Compound	Symmetry	Theory	Mean distance from the Ir site to its 14 nearest neighbours [Å]
Li3MgIr4Zn4	Cm, no. 8	r2SCAN	2.834